DFT results

We ran r2SCAN+D3(BJ) on monoclinic Ca$_2$O$_2$BrCl in C2/m, No. 12 and found that its mean distance from Cl to its 3 nearest neighbours is 2.714 Å and its mean distance from Br to its 3 nearest neighbours is 2.866 Å.
When triclinic HgCu$_2$Br$_2$ClI in P1, No. 1 is calculated with DFT-HSE06, the mean distance from Cl to its 3 nearest neighbours is 2.441 Å.
When triclinic NaKTeBrCl$_5$ in P1, No. 1 is calculated with DFT-r2SCAN, the mean distance from Cl to its 3 nearest neighbours is 2.832 Å.
We ran DFT-PBEsol on monoclinic Cd$_2$Ag$_2$I$_3$Cl$_3$ in Cm, No. 8 and found that its mean distance from Cl to its 3 nearest neighbours is 2.653 Å and its mean distance from I to its 3 nearest neighbours is 2.851 Å.
When monoclinic Pb$_2$HgICl$_3$ in Cm, No. 8 is calculated with DFT-r2SCAN, the mean distance from Cl to its 3 nearest neighbours is 2.942 Å and the mean distance from I to its 3 nearest neighbours is 3.268 Å.